Computed values

We ran HSE06 hybrid DFT on Ga on As's site next to Zn on Ga's site in zinc-blende GaAs (F-43m) (charge 0, spin 1/2, about Cs symmetry, nucleus: As with 4 Ga at 2.46 to 2.48 Å, 3.77 Å from the atom with the most spin, mean of 2 alike) (remark: probably depends on the cell's size; the isotropic part lacks core polarization; in a test radical the isotropic part was over 25% off the all-electron value) and found that its isotropic ⁷⁵As hyperfine coupling a is 20.0 MHz and its axial ⁷⁵As hyperfine coupling b (A∥ = a + 2b) is 11.8 MHz.